First-principles data

ordered CdS0.5Se0.5 (P3m1, trigonal), under biaxial strain of +1.5% in the (11-20) plane by PBE -> calculated lowest direct bandgap 0.519 eV